Q: What does hybrid DFT (HSE06) give for AlCaGeH (space group No. 166)?
A: The computed Eg is 0.43 eV.

Q: What does r²SCAN+rVV10 give for Rb₅TeCl₃ (space group No. 63)?
A: The computed Eg is 1.94 eV.

Task: estimate the r²SCAN+rVV10 result for CdTl₂O₂Cl₄ (space group No. 12).
Answer: computed Eg 1.72 eV

Task: estimate the hybrid DFT (HSE06) result for GaBiSr₂O₆ (space group No. 87).
Answer: computed Eg 1.76 eV

Task: estimate the DFT (PBE) result for Hg₂AgZr (space group No. 123).
Answer: computed Eg 0.00 eV

Q: What does hybrid DFT (HSE06) give for ScSBr (space group No. 59)?
A: The computed Eg is 3.12 eV.

Q: What does hybrid DFT (HSE06) give for NaMgH₃ (sodium magnesium hydride) (space group No. 62)?
A: The computed Eg is 4.57 eV.

Q: What does hybrid DFT (HSE06) give for LuHSe (space group No. 129)?
A: The computed Eg is 0.90 eV.

Task: estimate the DFT (r2SCAN) result for Al₆ThSm (space group No. 187) (remark: 4f levels left out).
Answer: computed Eg 0.00 eV

Q: What does hybrid DFT (HSE06) give for Cu2ZrTe3 (space group C2/m)?
A: The computed Eg is 0.30 eV.

Q: What does r²SCAN+rVV10 give for ZrBe₂Te₄ (space group No. 166)?
A: The computed Eg is 0.00 eV.

Q: What does DFT (r2SCAN) give for ThY₃P₄ (space group No. 139)?
A: The computed Eg is 0.00 eV.